1. YCrF6 (space group C2/m): r2SCAN+U+rVV10 magnetic polarization J 0.34 T
2. Co4Ni5 (space group I4/m): r²SCAN magnetic polarization J 1.34 T, spin polarization ratio at the Fermi level -69 %
3. NaLiMnSe3 (space group P21/m): r²SCAN magnetic polarization J 0.28 T, spin polarization ratio at the Fermi level 100 %
4. PdRhGeO6 (space group P42nm): r²SCAN magnetic polarization J 0.13 T